crystal; space group; case; functional; result; measured
HgCdS2; #122; -; WC; highest zone-center phonon frequency of the computed cell 296.0 1/cm; -
W3Zr2N5; #187; -; PBEsol; "c33 640.6 GPa; c44 157.4 GPa; Poisson's ratio (Voigt–Reuss–Hill average) 0.262; vL (polycrystal) 6.794 km s⁻¹; transverse acoustic velocity vT in polycrystalline form 3.858 km s⁻¹; Debye temperature derived from elastic moduli 578.2 K"; -
AlGa5P6; #156; -; PBEsol; enthalpy of formation -0.44 eV atom⁻¹; -
MnTaRb2F6; #225; -; PBEsol+U; "DOS near EF (about ±0.2 eV) 0.544 states/eV per atom; spin polarization near the Fermi level -94.98 %; largest atomic spin magnetic moment 4.598 μ_B"; -
InZnScLu; #139; +3% biaxial strain in the (110) plane; SG4; cell volume per atom 21.6 Å^3/atom; -
RuW3; #225; -; OFR2; "DOS near EF (about ±0.2 eV) 1.064 states/eV per atom; average electron speed at the Fermi level 4.046 10⁵ m/s"; -
LaC2; #69; -; r2SCAN; "unit-cell parameter a 5.591 Å; b-axis lattice constant 5.594 Å; unit cell dimension c 6.574 Å; calculated density 5.263 g/cm3; average nearest-neighbor distance 1.739 Å; mean La–neighbor distance (10 nearest neighbors) 2.824 Å"; LaC2 (α, tetragonal, I4/mmm): density = 5.35 g/cm³ (X-ray)
KGeO6I; #149; -; r2SCAN; conduction-band effective mass 0.63 m_0; -